{"compound": "KAuO₂ (potassium aurate)", "space_group": "#63", "method": "PBEsol", "crystal density [g/cm³]": 5.792, "⟨dNN⟩ [Å]": 2.167, "b [Å]": 11.85, "cell parameter along the c axis [Å]": 6.003, "average distance from the Au site to its 4 nearest neighbors [Å]": 2.004, "observed": "KAuO2 (Pmmm): density 7.06 g/cm³ (X-ray powder diffraction)"}
{"compound": "Sn₂GeSi", "space_group": "#6", "system": "shear strain of +2.4% between the [010] and [100] directions", "method": "PBE+D3", "density of states N(E) averaged over approximately EF ± 0.4 eV [states/eV per atom]": 0.088, "elastic strain energy [meV atom⁻¹]": 1.635, "σ_shear [GPa]": 0.773}
{"compound": "Bi₂Se₃ (bismuth selenide)", "system": "2D form", "method": "CHGNet 0.3.0 (machine-learned potential)", "lowest q = 0 optical phonon frequency ν_opt (minus sign if imaginary) [1/cm]": 10.22}
{"compound": "GeBiSbSe₄", "system": "2D form", "method": "PBE", "VBM depth below vacuum [eV]": 5.56}